Computed values

Crystal  Symmetry  System  Theory  Remark  Result
PtAl2  Fm-3m  Ar trapped at a vacancy of Al, Ar next to 4 Pt and 6 Al  r2SCAN  not checked against measurements; the lowest interstitial has a host atom off its site, which may take a high barrier to reach; in the undisturbed crystal it would dissolve less, bind to vacancies much more strongly and perhaps move faster  binding energy of interstitial Ar to the vacancy (positive if they attract, without zero-point energy) 1.13 eV; binding energy of interstitial Ar to the vacancy (positive if they attract, with zero-point energy) 1.12 eV
ScAl  Pm-3m  Ar trapped at a vacancy of Al, Ar next to 8 Sc and 1 Al  RPBE on rescaled r²SCAN geometries  not checked against measurements  binding energy of interstitial Ar to the vacancy (positive if they attract, without zero-point energy) 3.22 eV; binding energy of interstitial Ar to the vacancy (positive if they attract, with zero-point energy from r2SCAN) 3.23 eV